First-principles data

Formula	System	Theory	Remark	Result
clean In0.5Ga0.5As(110) surface	etch step *AsH2 + *AsH → *As + AsH3(g) (AsH3 forming from AsH2 and a neighbouring AsH; once the site has reacted with 3 HBr), in-plane cell area of 1.46 nm²	HSE06-D3(BJ)//r²SCAN+rVV10	its k-points omit Γ, so the gap may be too wide; the alloy is an ordered stand-in	theoretical E_g of the thin slab at the TS, surface states included 1.87 eV
SiO2 (amorphous, OH surface density 4.1/nm²)	etch step (*O)2SiF2 + H(g) → (*O)SiHF2 + *O• (H• breaking the Si-O back bond, from the Si side; once the site has reacted with 1 HF), 1.45 nm² cell, site where one silicon atom initially has bonds of 1.57 and 1.58 Å to fluorine and 1.60 and 1.61 Å to oxygen and loses the 1.61 Å bond	HSE06-D3(BJ)//r²SCAN+rVV10	one patch of a glass that a learned potential made; one site of one small amorphous model; the surface is metastable, as it has a lower form	theoretical HOMO–LUMO gap of the thin slab before the step, including surface states 7.42 eV; E_HOMO − E_vac of the slab before reaction -8.96 eV; E_LUMO (slab, before reaction, vs. vacuum) -1.54 eV
Ge(100)-2×1 with the dangling bond of every dimer atom saturated by one H	etch step (*Ge)2Ge(OH)2 + H2O(g) + NH3(g) → (*Ge)Ge(OH)3 + *GeH + NH3(g) (H2O breaking the Ge-Ge back bond, with NH3 as the proton's relay; once the site has reacted with 1 H2O), in-plane cell area of 1.28 nm²	HSE06-D3(BJ)//r²SCAN+rVV10	its k-points omit Γ, so the gap may be too wide; the saddle covers only a later part of the step	theoretical E_g of the thin slab at the TS, surface states included 1.79 eV
amorphous Si3N4 with 4.3 NH2 and 4.3 NH per nm²	etch step (*N)Si(OH)3 + H2O(g) + H2O(g) → *NH + H2O(g) + Si(OH)4(g) (H2O breaking the last Si-N back bond, with a second H2O as the proton's relay; once the site has reacted with 2 H2O), at the Si that starts bonded to O at 1.62, O at 1.64, O at 1.64 and N at 1.75 Å, whose 1.75 Å bond breaks, 1.16 nm² cell	HSE06-D3(BJ)//r²SCAN+rVV10	its edge-sharing tetrahedra may be unusually reactive; one patch of a glass that a learned potential made; one site of one small amorphous model; the surface is metastable, as it has a lower form	theoretical E_g (thin slab with surface states, after the step, any gaseous product desorbed) 4.46 eV; position of the slab's highest occupied electronic level after the step and loss of any gaseous product (vacuum level set to zero) -5.30 eV; vacuum-aligned lowest unoccupied level of the product slab, free of gaseous products -0.84 eV
Si(100)-2×1 with the dangling bond of every dimer atom saturated by one I	etch step (*Si)2(*SiI)SiI + HF(g) → (*Si)2(*SiI)SiF + HI(g) (HF replacing I), in-plane cell area of 1.18 nm²	HSE06-D3(BJ)//r²SCAN+rVV10	includes the strain of a crowded layer; its k-points omit Γ, so the gap may be too wide	theoretical HOMO–LUMO gap of the thin slab before the step, including surface states 1.84 eV; E_HOMO − E_vac of the slab before reaction -5.86 eV; E_LUMO (slab, before reaction, vs. vacuum) -4.01 eV; theoretical E_g of the thin slab at the TS, surface states included 1.82 eV; theoretical E_g (thin slab with surface states, after the step, any gaseous product desorbed) 1.78 eV; position of the slab's highest occupied electronic level after the step and loss of any gaseous product (vacuum level set to zero) -5.86 eV
hydroxylated α-Al2O3(0001) with 15.3 bridging OH per nm²	reaction O-H* + (O)2SiH(NMe2)* → (O)3SiH* + HNMe2 (later ligand exchange; following O-H* + SiH(NMe2)3 → O-SiH(NMe2)2* + HNMe2 and then O-H* + O-SiH(NMe2)2* → (O)2SiH(NMe2)* + HNMe2; the grafted Si is bonded to two O of the surface), simulation cell of area 1.37 nm²	HSE06-D3(BJ)//r²SCAN+rVV10	-	theoretical HOMO–LUMO gap of the thin slab before reaction (including surface states) 5.40 eV; E_HOMO − E_vac of the slab before the reaction step -6.05 eV; pre-reaction slab LUMO (vs. vacuum) -0.65 eV; theoretical thin-slab E_g at the TS including surface states 5.01 eV; theoretical thin-slab E_g including surface states after reaction and desorption of any gaseous byproduct 6.10 eV; ε_HOMO of the product slab relative to the vacuum level after removal of any volatile product -6.74 eV
clean AlN(11-20) slab	neutral Zn atom on Al's site, simulation cell of area 1.07 nm²	HSE06-D3(BJ)//r²SCAN+rVV10	its k-points omit Γ, so the gap may be too wide	theoretical gap of the thin slab with its surface states (with Zn in the third atomic layer) 0.94 eV; highest occupied level of the slab (with Zn in the third atomic layer, relative to vacuum) -6.58 eV; lowest unoccupied level of the slab (with Zn in the third atomic layer, relative to vacuum) -5.63 eV
bare (010) surface of β-Ga2O3	etch step CH3F(g) → CH3 (on 1 O) + F (on 2 Ga), with the surface's Ga-O parted (CH3F breaking its C-F bond), in-plane cell area of 1.37 nm²	HSE06-D3(BJ)//r²SCAN+rVV10	the surface is metastable, as it has a lower form	theoretical HOMO–LUMO gap of the thin slab before the step, including surface states 3.06 eV; E_HOMO − E_vac of the slab before reaction -7.21 eV; E_LUMO (slab, before reaction, vs. vacuum) -4.16 eV; theoretical E_g of the thin slab at the TS, surface states included 1.80 eV; theoretical bandgap of the thin slab with surface states in the adsorbed-product configuration 3.05 eV